r²SCAN+rVV10 and PBEsol+U gives ZrMnSe₃ (P2₁/m) a highest longitudinal-optic (LO) polar mode frequency of 257 cm⁻¹.
r2SCAN meta-GGA gives Pt₂Bi₂O₇ (Fd3̄m) (remark: has imaginary modes) a highest longitudinal-optic (LO) polar mode frequency of 620 cm⁻¹.
r²SCAN+U and HSE06 gives Tb₂CoS₂O₁₄Te₂ (P1̄) a highest longitudinal-optic (LO) polar mode frequency of 1228 cm⁻¹.
r²SCAN and PBEsol+U gives Ba2Mn2As2O (C2/m) a highest longitudinal-optic (LO) polar mode frequency of 527 cm⁻¹.
r2SCAN meta-GGA predicts that In₂ScBiO₆ (R3) has a highest longitudinal-optic (LO) polar mode frequency of 604 cm⁻¹.
r2SCAN meta-GGA gives barylite-1O (Be₂BaSi₂O₇) a highest longitudinal-optic (LO) polar mode frequency of 1097 cm⁻¹.
DFT (PBEsol) gives CuGdO₂ (P6₃/mmc) a highest longitudinal-optic (LO) polar mode frequency of 702 cm⁻¹.
r²SCAN and r²SCAN+rVV10 gives orthorhombic SiS₂ a highest longitudinal-optic (LO) polar mode frequency of 605 cm⁻¹.
r2SCAN meta-GGA predicts that Ba2As6O11 (P1) has a highest longitudinal-optic (LO) polar mode frequency of 852 cm⁻¹.
r2SCAN meta-GGA gives NaMg₄As₃O₁₂ (I4̄2d) a highest longitudinal-optic (LO) polar mode frequency of 909 cm⁻¹.
r2SCAN meta-GGA gives CdSiN2 (I-42d) a highest longitudinal-optic (LO) polar mode frequency of 1004 cm⁻¹.
r2SCAN meta-GGA predicts that Al₄BaO₇ (Pnma) has a highest longitudinal-optic (LO) polar mode frequency of 985 cm⁻¹.
r2SCAN meta-GGA gives CsSbF₆ (R3̄) a highest longitudinal-optic (LO) polar mode frequency of 674 cm⁻¹.
r2SCAN meta-GGA predicts that LiSr₃Be₃B₃O₉F₄ (R3m) has a highest longitudinal-optic (LO) polar mode frequency of 1386 cm⁻¹.
r2SCAN meta-GGA predicts that SiP₂O₇ (P6₃/m) has a highest longitudinal-optic (LO) polar mode frequency of 1292 cm⁻¹.
r2SCAN meta-GGA gives SnSr₂S₃F₂ (Pnma) a highest longitudinal-optic (LO) polar mode frequency of 427 cm⁻¹.
r2SCAN meta-GGA gives HgNd₂O₄ (C2/m) a highest longitudinal-optic (LO) polar mode frequency of 712 cm⁻¹.
r2SCAN meta-GGA gives K2B2S7 (C2/c) a highest longitudinal-optic (LO) polar mode frequency of 749 cm⁻¹.
r²SCAN+U and HSE06 gives AlMnBaF₇ (C2/c) a highest longitudinal-optic (LO) polar mode frequency of 691 cm⁻¹.
r2SCAN meta-GGA predicts that CaBa₂O₃ (P3̄m1) has a highest longitudinal-optic (LO) polar mode frequency of 464 cm⁻¹.
r²SCAN and r²SCAN+rVV10 gives Ba₂SeS (I4₁/amd) a highest longitudinal-optic (LO) polar mode frequency of 239 cm⁻¹.
r²SCAN+U+rVV10 and HSE06 predicts that MnBr₂ (P3̄m1) has a highest longitudinal-optic (LO) polar mode frequency of 238 cm⁻¹.
r2SCAN meta-GGA gives Ga₂BiS₄ (P4/nnc) a highest longitudinal-optic (LO) polar mode frequency of 396 cm⁻¹.
r2SCAN meta-GGA gives WLi₆N₄ (P4₂/nmc) a highest longitudinal-optic (LO) polar mode frequency of 897 cm⁻¹.
r2SCAN meta-GGA predicts that CuHoS₂ (Pnma) has a highest longitudinal-optic (LO) polar mode frequency of 370 cm⁻¹.
r²SCAN and r²SCAN+rVV10 predicts that GaBiTe (Cm) has a highest longitudinal-optic (LO) polar mode frequency of 235 cm⁻¹.
r²SCAN+U and HSE06 predicts that SnAl₂FeO₆ (P1) has a highest longitudinal-optic (LO) polar mode frequency of 778 cm⁻¹.
r2SCAN meta-GGA predicts that CuZn2InSe4 (I-42m) has a highest longitudinal-optic (LO) polar mode frequency of 234 cm⁻¹.
r²SCAN and r²SCAN+rVV10 gives WMoSe2S2 (P-3m1) a highest longitudinal-optic (LO) polar mode frequency of 429 cm⁻¹.
r²SCAN and HSE06 gives GaFeTb₃S₇ (P6₃) a highest longitudinal-optic (LO) polar mode frequency of 403 cm⁻¹.
r2SCAN meta-GGA gives ZnMgO₂ (Pna2₁) a highest longitudinal-optic (LO) polar mode frequency of 670 cm⁻¹.
r²SCAN+U and HSE06 gives Al₇FeBi₄O₁₈ (P2) a highest longitudinal-optic (LO) polar mode frequency of 952 cm⁻¹.